Computed values

| Compound | Symmetry | System | Functional | Result |
|---|---|---|---|---|
| Cu2Ti5O11(010) surface | P1, no. 1 | on: cation | r2SCAN+U | CO adsorption energy (ΔE_ads) at a cationic metal or metalloid center -0.88 eV; H2O adsorption energy (ΔE_ads) at a cationic metal or metalloid center -0.97 eV; CO adsorption energy minus H2O adsorption energy on a metal/metalloid cation 0.09 eV |
| Sr2CeOsO6 | P21/c | (010) surface, on: cation | r2SCAN | CO adsorption energy (ΔE_ads) at a cationic metal or metalloid center -2.95 eV |
| TlFe(BO3)2(10-14) surface | R-3, no. 148 | on: cation | r2SCAN+U | CO adsorption energy (ΔE_ads) at a cationic metal or metalloid center -0.43 eV |
| triclinic bismuth nickel oxide(112) surface | - | - | r2SCAN+U | CO adsorption energy (ΔE_ads) at a cationic metal or metalloid center -0.69 eV |
| BaCu2VO5 | P212121 | (210) surface, on: cation | r2SCAN | CO adsorption energy (ΔE_ads) at a cationic metal or metalloid center -1.45 eV; H2O adsorption energy (ΔE_ads) at a cationic metal or metalloid center -0.70 eV; CO adsorption energy minus H2O adsorption energy on a metal/metalloid cation -0.75 eV |
| CuMn2GaO6(001) surface | C2/c, no. 15 | on: cation | r2SCAN+U | CO adsorption energy (ΔE_ads) at a cationic metal or metalloid center -2.08 eV |
| calcite-type GaBO3 | R-3c | (10-14) surface, on: cation | r2SCAN | CO adsorption energy (ΔE_ads) at a cationic metal or metalloid center -0.51 eV |
| BaNiAs2O7(010) surface | P-1, no. 2 | on: cation | r2SCAN+U | CO adsorption energy (ΔE_ads) at a cationic metal or metalloid center -0.25 eV; H2O adsorption energy (ΔE_ads) at a cationic metal or metalloid center -0.88 eV; CO adsorption energy minus H2O adsorption energy on a metal/metalloid cation 0.62 eV |
| Co2Cr3O12(100) surface | P213, no. 198 | on: cation | r2SCAN | CO adsorption energy (ΔE_ads) at a cationic metal or metalloid center -1.13 eV; H2O adsorption energy (ΔE_ads) at a cationic metal or metalloid center -1.39 eV; CO adsorption energy minus H2O adsorption energy on a metal/metalloid cation 0.26 eV |
| Cu2Ti4O9 | C2/m | (110) surface, on: cation | r2SCAN+U | CO adsorption energy (ΔE_ads) at a cationic metal or metalloid center -0.73 eV; H2O adsorption energy (ΔE_ads) at a cationic metal or metalloid center -0.94 eV; CO adsorption energy minus H2O adsorption energy on a metal/metalloid cation 0.21 eV |